DFT results

1. complexation reaction [MoO2(OH)2(H2O)] + HF → [MoO2F(OH)(H2O)2] in water: PBE0-D3(BJ)/SMD//B3LYP-D4 with no outer waters (remark: not checked against measurements, and ωB97M-V/SMD's mean absolute error on binding constants is 8.1 log units) log10 of the equilibrium constant at 25 °C 4.4
2. heavily doped Ge (Fd-3m) with Ga substituting for 1.85% of the host atoms (8.1×10²⁰ cm⁻³), regularly spaced neutral dopants, constrained to the pristine r2SCAN cell, no SO coupling, CBM assigned to the L point: TASK on r²SCAN geometries (remark: not checked against measurements) shift of the valence band edge on doping (aligned at the host's cores) 0.116 eV, spectral weight kept by the valence band edge 97 %, share of the valence band edge on Ga 3.0 %, shift of the conduction band edge on doping (aligned at the host's cores) 0.073 eV, spectral weight kept by the conduction band edge 98 %, share of the conduction band edge on Ga 0.9 %
3. hafnium dioxide [Pca2_1], Si incorporated on the Hf sublattice (SiHf), charge -1, spin 1/2, about C1 symmetry, nucleus: O with 1 Si at 1.70 Å and 2 Hf at 2.09 to 2.24 Å, 1.7 Å from the atom with the most spin: HSE06 (remark: the electron may be partly the host's own; the sign means little, as η is near 1) quadrupole coupling eQVzz/h of ¹⁷O -3.52 MHz, field-gradient asymmetry η 0.94
4. interstitial H in a-InGaZnO4 at a reduced density of 5.53 g/cm³, N = 168 atoms, sample 1: HSE06 (relaxed in HSE06) (remark: a learned potential made the glass; not checked against measurements; the RPA puts such levels lower in energy) transition level below conduction band (+1/-1, between each charge's most stable site, counting only the hydride at -1) -0.74 eV, transition level below conduction band (+1/-1, between each charge's most stable site) -0.31 eV